The (331) surface of KLiBaSrH6 [F-43m] was studied in r²SCAN (remark: perhaps lowered by a distortion), where its surface energy γ equals 0.33 J m⁻².
Within r²SCAN+rVV10, CuBeGaSe3 [Cc, monoclinic] is found to have a ΔHf of -0.66 eV/atom.
Within r²SCAN, ordered Hf0.5Zr1.5Se [P4mm, tetragonal] is found to have a D_calc of 7.87 g/cm³, a formation energy ΔEcp relative to the most competing phases of 74 meV per atom, an atomization energy per atom of 5.73 eV/atom and a DOS at EF of 0.47 per eV per atom.
Within r²SCAN, Ti9In4C6 [P3m1, trigonal] is found to have a cell volume per atom of 14.0 Å^3/atom.
HfIr [Cmcm] was studied in r²SCAN, where its cell volume per atom equals 17.8 Å^3/atom.
Within r²SCAN, ZrSnSe [P4/nmm, tetragonal] is found to have a cell volume per atom of 22.1 Å^3/atom.
Within DD-r²SCANH with spin-orbit coupling, La2N2S [C2/c, monoclinic] is found to have a DD-r2SCANH minimum direct gap minus fundamental gap of 0.13 eV.
Within r²SCAN, Hf3SnO8 [P2/c, monoclinic] is found to have a ΔHf of -3.31 eV/atom.
Within r²SCAN, LuSe [R3m, rhombohedral] is found to have a ΔHf of -1.78 eV/atom.
Within r²SCAN, Ti4Ge2C3 [P-3m1, trigonal] is found to have a cell volume per atom of 12.5 Å^3/atom.
Within r²SCAN+U, Gd7Cu15AuTaO32 [P1] (remark: the magnetic order is undecided) is found to have a largest atom-resolved magnetic moment of 6.89 μ_B, a net magnetization of 0.84 T and a FM stabilisation energy against the most favourable competing order of 0.0 meV per magnetic atom.
Cs2KGaSb2 [Ibam, orthorhombic] was studied in r²SCAN+rVV10, where its D_calc equals 4.26 g/cm³, its formation energy ΔEcp relative to the most competing phases equals 2 meV per atom and its atomization energy per atom equals 2.43 eV/atom.